DFT results

LaAgCuGe2 [I-4m2], neutral Ag-on-Cu antisite defect, supercell size: 25 atoms, reference: pure elements by r2SCAN+SOC (remark: doubtful: it includes the strain energy of another functional's geometry) → energy of formation 0.06 eV
LaScNi10 [Pmmm], neutral Ni vacancy (site 1 of 5), supercell size: 24 atoms, reference: pure elements by GGA-PBEsol → energy of formation 1.77 eV
Ca2MgGa3Al4 [P-4m2], neutral Ca vacancy, 30-atom cell, from the pure elements by MS0 (remark: doubtful: it includes the strain energy of another functional's geometry) → energy of formation 2.40 eV
La2Rh3Ge [R-3m], neutral interstitial B, supercell size: 24 atoms, reference: pure elements by GGA-PBEsol → energy of formation 1.86 eV
Ge13Si [R3], neutral Ge vacancy (site 2 of 5), 42-site supercell, μ_Si at the Si-rich limit by MACE-MPA-0 (machine-learned potential) → energy of formation 1.84 eV
PdNiAuIn2 [P3m1], neutral Au-on-Ni antisite defect (next to 1 Au, 7 In and 3 Ni), supercell size: 30 atoms, reference: pure elements by BEEF-vdW (remark: doubtful: it includes the strain energy of another functional's geometry) → energy of formation 0.34 eV
Au2Ag [I4/mmm], neutral Ag vacancy, 27-atom cell, Ag-rich by GGA-PBEsol (remark: doubtful) → energy of formation 0.78 eV
AgCu2Al [P4mm], neutral Ag vacancy, 32-atom cell, from the pure elements by HSE06 hybrid DFT (remark: doubtful: it includes the strain energy of another functional's geometry) → energy of formation 0.91 eV
Ba8ZnGa2 [P-1], neutral native Ga interstitial, supercell size: 33 atoms, reference: pure elements by HSE06 hybrid DFT (remark: doubtful: it includes the strain energy of another functional's geometry) → energy of formation -0.38 eV
Mg2GeSi2O8 [C2/m], neutral Mg vacancy, supercell size: 26 atoms, reference: pure elements by TPSS (remark: doubtful: it includes the strain energy of another functional's geometry) → energy of formation 8.69 eV
MgZn7O8 [Cm], neutral O vacancy (site 8 of 8), supercell size: 32 atoms, reference: pure elements by r2SCAN meta-GGA → energy of formation 4.23 eV
Ni2AlO4 [I41/amd], neutral Ni vacancy, supercell size: 28 atoms, reference: pure elements by GGA-PBEsol → energy of formation 1.60 eV